| crystal | space group | theory | result |
|---|---|---|---|
| AgBaGe$_{2}$ | Cmcm | r²SCAN | 4p orbital population per Ge atom (occupied states) 3.3; occupied Ge 4p band center relative to the Fermi level -2.76 eV |
| Cu$_{2}$RhMg$_{2}$ | R$\bar{3}$m | r²SCAN | second-order elastic constant C$_{11}$ 183 GPa; second-order elastic constant C$_{12}$ 69.6 GPa; second-order elastic constant C$_{13}$ 59.2 GPa; second-order elastic constant C$_{33}$ 179 GPa; second-order elastic constant C$_{44}$ 31.9 GPa; second-order elastic constant C$_{14}$ -31.4 GPa |
| ZnSr$_{2}$AsP | P2$_{1}$/m | r²SCAN+rVV10 | valence-band separation E$_{v1}$ − E$_{v2}$ 0.59 eV |
| SrMg2Au2 | I4/mmm | r²SCAN | resistivity–mean free path product along the worst axis 16.7 ×10⁻¹⁶ Ω m² |
| TlInNpCl6 | P42nm | r²SCAN+rVV10 | magnetic moment per atom 0.00 μ_B/atom |
| argentous oxide | Cmcm | r²SCAN | ⟨V$_{Bader}$⟩(Ag) 18.1 Å3; ⟨V$_{Bader}$⟩(O) 11.1 Å3 |
| In$_{2}$Zn$_{2}$Sr$_{3}$ | C2/m | r²SCAN | 3d orbital population per Zn atom (occupied states) 10; occupied Zn 3d band center relative to the Fermi level -7.35 eV; 5s orbital population per In atom (occupied states) 1.6; occupied In 5s band center relative to the Fermi level -5.13 eV; 5p orbital population per In atom (occupied states) 3.0; occupied In 5p band center relative to the Fermi level -1.27 eV |
| FeNi6Cu | P4/mmm | r²SCAN | color coordinate L* 86; a* 0.00; colour coordinate b* 1; CIELAB chroma C* 1 |
| ordered Mg$_{0.5}$Zn$_{0.5}$O | R$\bar{3}$m | r²SCAN | heat of formation -2.04 eV/atom |
| Sc$_{4}$ON | Imma | r²SCAN | resistivity–mean free path product along the worst axis 21.4 ×10⁻¹⁶ Ω m²; spin polarisation of the current 10 % |
| Y5ZrN6 | C2/m | r²SCAN | second-order elastic constant C$_{46}$ 2.3 GPa |
| Cu$_{3}$La$_{3}$Si | C2/m | r²SCAN | spontaneous magnetization 0.030 T; spin polarization at E$_{F}$ -11 % |